Calculated properties

| Compound | Symmetry | Case | Functional | Remark | Surface energy σ [J/m^2] |
|---|---|---|---|---|---|
| MgSnSbAs(001) | I212121 | - | r2SCAN | may be polar | 0.75 |
| Zn2GeSiAs4 | I-42m | (001) surface | r2SCAN+rVV10 | - | 0.83 |
| HfOS(221) | P213 | - | r2SCAN | - | 1.01 |
| YRh2In(210) | Fm-3m | - | r2SCAN | - | 1.57 |
| WMo2Tc3Al(001) | P4/mmm | - | r2SCAN | - | 2.46 |
| CdZnGe2As4 | I-4 | (121) surface | r2SCAN | - | 0.65 |
| Ta2IrAl3(21-30) | P63/mmc | - | r2SCAN | - | 2.24 |
| Co5Pt(01-12) | R-3m | - | r2SCAN | - | 2.24 |
| orthorhombic CaMnO3(101) | - | - | r2SCAN | may be polar | 1.44 |
| Al4W3Re2O21(010) | Pc | - | r2SCAN | perhaps lowered by a distortion | 1.00 |
| TmSiO(01-15) | R-3m | - | r2SCAN | - | 1.18 |
| Pd2AgCd | I4/mmm | (100) surface | r2SCAN | - | 1.25 |
| Pt2Ga2Ge(01-12) | P-3m1 | - | r2SCAN | - | 0.79 |
| K3VO4(110) | P213 | - | r2SCAN+rVV10 | - | 0.43 |
| Al6WO12(110) | P1 | - | r2SCAN | may be polar | 1.57 |
| Zn2I5Cl(11-2) | C2 | - | r2SCAN | - | 0.13 |
| Li3Lu3Te2O12(110) | Ia-3d | - | r2SCAN | - | 1.32 |
| BONH2(001) | P21/m | - | r2SCAN+rVV10 | - | 0.12 |
| Dy3ZrNi4B16(111) | I-4m2 | spin-unpolarized | r2SCAN | - | 1.94 |
| ScInS2(0001) | R-3m | another termination | r2SCAN+rVV10 | may be polar | 0.67 |
| Nb6Si5(001) | Ibam | - | r2SCAN | - | 2.04 |
| AlOF | R3m | (11-23) surface | r2SCAN+rVV10 | - | 0.64 |
| MgZn4S5(120) | I-4 | - | r2SCAN | - | 0.57 |
| Hf3Be2C4(210) | Pnnm | - | r2SCAN | - | 2.36 |